DFT results

vdW-DF2 gives Mg substituting for Ca in CaCu3Se3 (R-3) (1 in 4) (remark: doubtful: it includes the strain energy of another functional's geometry) a substitution energy of 2.00 eV.

HSE06 gives neutral P on the Al site (6-fold site) in Ba5Al5P (P-6m2, no. 187) (44 atoms/cell) a density of states within about 0.4 eV of the Fermi level of 0.361 states/eV per atom.

PBEsol gives the (010) surface of V3Mo2Ru (Cmmm, no. 65) (12.8 Å thin film) a work function of 4.59 eV.

PBEsol predicts that the (110) surface of In2GaTe3 (I4/mmm, no. 139) (12.1 Å thin film) has a surface energy of 0.22 J/m2.

r2SCAN predicts that the (010) surface of Sr2Ni2Sn2N (C2/m, no. 12) (8.3 Å thin film) has a mean distance to the nearest neighbour of 2.218 Å, a distance between the film's outermost nuclei of 6.522 Å and a shortest distance between two atoms of 1.698 Å.

r2SCAN gives the (110) surface of fergusonite lutetium niobate (C2/c, no. 15) (14.0 Å thin film) an electron affinity of 1.89 eV.

r²SCAN+D3(BJ) gives a sheet of HfZrSe2Te2 (Pm) (4 layers) a cleavage energy of 0.36 J/m2.

PBEsol predicts that InAl5SbAs5 (Pmm2, no. 25) has an electron effective mass of 0.17 m_e.

r2SCAN gives Cs4AsI (R-3m, no. 166) a lattice constant a of 6.381 Å and a lattice constant c of 30.10 Å.

r2SCAN gives a neutral Mg vacancy (site 4 of 7) in Mg14YSn (Amm2) (32-atom cell) a mean outward shift of the defect site's first shell of neighbours of -0.009 Å and a largest shift of a host atom of 0.140 Å.

r2SCAN gives ZrTi7N8 (Cmmm) a lattice constant a of 6.059 Å, a lattice constant b of 8.567 Å and a lattice constant c of 6.063 Å.

HSE06 predicts that the (110) surface of Sc2SbTe (P4/mmm) (8.7 Å film) (remark: doubtful: it includes the strain energy of another functional's geometry) has a surface energy of 0.45 J/m2.

HSE06 gives Pb substituting for Sn in Sr3Ru4Sn4 (I-43m) (12.5% Pb) a density of states within about 0.4 eV of the Fermi level of 0.506 states/eV per atom.

r2SCAN predicts that a slab model of the (110) surface of Ti3Te4 (around 7 angstroms thick, outermost tellurium swapped out for selenium) has a magnetic moment of 0.40 μB/atom.

PBEsol+DMFT predicts that C on the B site in LaMn2BSi2 (P4/mmm, no. 123) (1 out of 4) has a largest lasting moment of a d shell in the paramagnet of 0.860 μB and a largest instantaneous moment of a d shell of 2.056 μB.

r²SCAN+D3(BJ)-ATM+SOC gives a neutral Ag-site vacancy (14-fold site) in Mg4Au2Ag3 (P-3m1, no. 164) (36-atom supercell, referenced to the pure elements) (remark: doubtful: it includes the strain energy of another functional's geometry) a formation energy of 0.64 eV.

PBEsol+D3 predicts that the (010) surface of SrMg2O3 (Immm, no. 71) (8.3 Å thin film) (remark: doubtful: it includes the strain energy of another functional's geometry) has a surface energy of 1.40 J/m2.

BEEF-vdW gives Si substituting for Ge in Ca3IrIn3Ge2 (P31m) (1 in 6) a substitution energy of 0.40 eV.

SCAN+rVV10 gives Hf2GaN (R-3m, no. 166) a density of states within about 0.4 eV of the Fermi level of 0.327 states/eV per atom.

CAM-B3LYP predicts that LiCa2NSe (P4/mmm, no. 123) has a calculated widest gap near the Fermi level of 4.753 eV and a calculated gap between filled and empty levels of 4.753 eV.

LDA gives a neutral Ti interstitial in Ti2Se3 (P2_1/m, no. 11) (30-atom supercell, Se-rich conditions) (remark: doubtful: it includes the strain energy of another functional's geometry) a formation energy of 1.55 eV.

MS1 gives In on the Cd site (site 2 of 5) in Cd5ZnS5Te (Cm, no. 8) (20% In substitution) a calculated widest gap near the Fermi level of 0.608 eV and a calculated gap between filled and empty levels of 0.000 eV.

r2SCAN predicts that the (100) surface of V4Cr5 (I4/mmm, no. 139) (8.6 Å thin film) has a surface energy of 3.70 J/m2.

WC predicts that the (111) surface of Pd6Ag2B (Fm-3m, no. 225) (18.5 Å thin film) (remark: doubtful: it includes the strain energy of another functional's geometry) has a surface energy of 1.49 J/m2.

r2SCAN predicts that the (001) surface of Ti5VIr6 (Immm) (18.2 Å film) has a surface energy of 2.71 J/m2.

r²SCAN-L predicts that Cu on the Mo site in dimolybdenum carbide (Mo2C) (P-31m, no. 162) (1 out of 18) has a density of states within about 0.4 eV of the Fermi level of 0.588 states/eV per atom.

HSE06 gives the (100) surface of Mn3B4 (Immm, no. 71) (5.8 Å thin film) a magnetic moment of 1.31 μB/atom.

r2SCAN gives V4C2PS (P-6m2, no. 187) an elastic constant C33 of 380.9 GPa, an elastic constant C44 of 170.4 GPa, a Poisson's ratio (Hill average) of 0.240, a longitudinal speed of sound in a polycrystal of 8.675 km/s, a transverse speed of sound in a polycrystal of 5.075 km/s and an elastic Debye temperature of 750.8 K.

PBEsol gives Sr2MgAg (P4/mmm, no. 123) a density of states within about 0.2 eV of the Fermi level of 0.868 states/eV per atom, a shear modulus (Hill average) of 13.94 GPa, a Young's modulus (Hill average) of 35.40 GPa, an elastic constant C11 of 43.59 GPa, an elastic constant C12 of 15.99 GPa and an elastic constant C13 of 20.36 GPa.

PBEsol gives Mg substituting for Si in orthorhombic SiSe2 (Ibam) (1 in 12) (remark: doubtful: it includes the strain energy of another functional's geometry) a substitution energy of 0.97 eV.

HSE06 predicts that a neutral N-site vacancy (site 3 of 4) in TaW3N4 (Pmm2, no. 25) (32 atoms/cell) has a density of states within about 0.4 eV of the Fermi level of 0.328 states/eV per atom.

r2SCAN gives ScIn3N4 (R3m, no. 160) a lattice constant a of 3.523 Å and a lattice constant c of 34.29 Å.